La2Ir3GaAl4 (space group P-4m2) was studied in DFT (r2SCAN), where its plasma energy ħω_p equals 3.93 eV, its root mean square (RMS) electron velocity on the Fermi surface equals 4.09 ×10⁵ m/s, its product of resistivity and mean free path equals 13.6 ×10⁻¹⁶ Ω m², its plasma frequency along the direction where it is lowest equals 2.59 eV, its maximum Drude plasma frequency equals 4.45 eV and its ρ × λ (best axis) equals 10.9 ×10⁻¹⁶ Ω m².
Within r2SCAN+rVV10, Ca3 Cl8 Sn1 (space group R-3m) is found to have a splitting of the top two valence bands of 1.43 eV.
Within DFT (r2SCAN), Ni2 Pr1 Si2 (space group I4/mmm) is found to have an occupation n_5d per Pr atom of 2.4, a Pr 5d-band center vs. E$_F$ (occupied states) of -2.73 eV, an occupation n_3d per Ni atom of 8.9, a Ni 3d-band center vs. E$_F$ (occupied states) of -2.18 eV, an occupation n_3p per Si atom of 3.0 and a Si 3p-band center vs. E$_F$ (occupied states) of -3.30 eV.
Within r2SCAN+rVV10, Mg2 Te3 Zn1 (space group Cc) is found to have an n-type DOS effective mass of 0.18 m0, an electron effective density of states (Nc) at 300 K of 1.9e+18 per cm³, a CB1–CB2 separation of 0.38 eV, an effective mass of a hole (m*$_h$) of 0.78 m0, a hole density-of-states effective mass of 1.9 m0 and an effective valence band density of states (300 K) of 6.6e+19 per cm³.
C$_{12}$H$_{28}$N$_2$O$_4$Pd (space group P-1) was studied in hybrid DFT (HSE06), where its calculated VBM–CBM gap equals 4.78 eV.
Within DFT (r2SCAN), Ba1 Ca1 F8 Hg2 (space group I-4m2) is found to have a mean Bader atomic volume of barium of 22.6 Å³, a mean Bader atomic volume of calcium of 11.8 Å³, a mean Bader atomic volume of mercury of 17.9 Å³ and a mean Bader atomic volume of fluorine of 14.0 Å³.
The 99Ru Mössbauer spectrum of In2 Ru3 Y12 (space group I4/mmm) was studied in DFT (r2SCAN), where its average isomer shift relative to Ru metal equals 0.13 mm/s.
O8 Sr1 Te2 U1 (space group C2/m) was studied in r2SCAN+rVV10 shifted to the HSE06 gap, where its E$_{onset}$ (direct absorption, α = 1/μm) equals 4.53 eV, its calculated E$_{onset}$ − E$_g$ equals 0.39 eV, its E$_{onset}$ (direct absorption, α = 10/μm) equals 4.79 eV, its direct optical absorption coefficient α at λ = 589 nm equals 0.00 per μm and its ideal solar cell efficiency for a 0.5 μm thick absorber with direct absorption only equals 0.0 %.
Within DFT (r2SCAN), Ag8 Ga4 La1 (space group I4/mmm) is found to have an Im ε$_{inter}$ at ħω = 3 eV of 8.3 and an Im ε$_{inter}$ at ħω = 5 eV of 4.8.
Bi2 Cu1 K1 S4 (space group Cmc2$_1$) was studied in DFT (r2SCAN), where its elastic modulus c$_{11}$ equals 98.1 GPa, its elastic modulus c$_{12}$ equals 24.6 GPa, its elastic modulus c$_{13}$ equals 12.7 GPa, its elastic modulus c$_{22}$ equals 48.4 GPa, its elastic modulus c$_{23}$ equals 14.7 GPa and its elastic modulus c$_{33}$ equals 40.3 GPa.
Ca2 Mo1 O6 U1 (space group R3) was studied in r2SCAN+U, where its magnetic moment on the uranium atom equals 0.98 Bohr magnetons and its magnetic moment on the molybdenum atom equals 1.73 Bohr magnetons.
Ru2 Si2 Th1 (space group I4/mmm) was studied in DFT (r2SCAN), where its optical absorption per unit volume of a small spherical particle in water between 400 and 700 nm equals 13 μm²/μm³ and its optical absorption per unit volume of a small spherical particle in water between 700 and 1350 nm equals 7.4 μm²/μm³.
Ge5 Te6 (space group C2/m) was studied in r2SCAN+rVV10, where its mean Bader atomic volume of germanium equals 19.2 Å³ and its mean Bader atomic volume of tellurium equals 33.3 Å³.
Ga1 N2 S1 V4 (space group P-6m2) was studied in DFT (r2SCAN), where its abs(C$_Q$) for N equals 0.044 MHz, its position of the highest-frequency peak in the nitrogen NQR spectrum equals 0.033 MHz, its electric field gradient (EFG) V$_{zz}$ at sulfur nuclei equals 3.82 ×10²¹ V/m², its η$_Q$(S) equals 0.00, its abs(C$_Q$) for S equals 6.41 MHz and its position of the highest-frequency peak in the sulfur NQR spectrum equals 3.21 MHz.
Within DFT (r2SCAN), Na1 S1 Sb1 Se1 (space group R3m) is found to have an ab-plane hole mass of 0.70 m0 and a hole effective mass along the c axis of 2.1 m0.
Within r2SCAN+rVV10, the 193Ir Mössbauer spectrum of Ba2 Ir1 Si1 (space group R3m) is found to have an Ir IS vs. Ir metal of 1.19 mm/s.